Computed values

* Pd<sub>2</sub>RhV<sub>2</sub> (001) surface [I4/mmm], 9.4 Å thick: r2SCAN work function φ 4.31 eV
* Al<sub>2</sub>NiLu (110) surface [Cmcm], 11.1 Å thick: LDA work function φ 4.69 eV
* Cu<sub>8</sub>Se (100) surface [I4/mmm], 15.6 Å thick: HSE06 (remark: doubtful: the cells may differ in a second way, such as a distortion that only some of them made, so their differences needn't come from the stated change) work function φ 5.04 eV
* MoReS3Se [P2/m], sheet, 2 layers: r2SCAN+D3(BJ) work function φ 4.36 eV
* WRhPt [I4mm], (110) surface, 7.8 Å film: LDA work function φ 5.07 eV
* gamma-CuTi-type AgTi (101) surface, 5.4 Å thick: LDA work function φ 3.91 eV
* Ni<sub>3</sub>Fe<sub>7</sub>, slab model of the (100) surface, roughly 13 Å in thickness, corresponding to a {110} face of the cubic parent: PBEsol work function φ 4.44 eV
* Ag3Al [R-3m], (11-20) surface, 5.8 Å film: r2SCAN work function φ 4.04 eV
* CoMn<sub>3</sub> (110) surface [P4/mmm], 7.9 Å thick: PBEsol (remark: doubtful) work function φ 4.95 eV
* CaZn2Sn2 [I4/mmm], (100) surface, 9.0 Å film: WC work function φ 3.62 eV
* ordered CoNiGe<sub>0.5</sub>Si<sub>1.5</sub> (110) surface [Fmm2], 8.8 Å thick: PBEsol work function φ 4.90 eV
* Pd4Cu [I4/mmm], (110) surface, 7.7 Å film: PBEsol work function φ 5.19 eV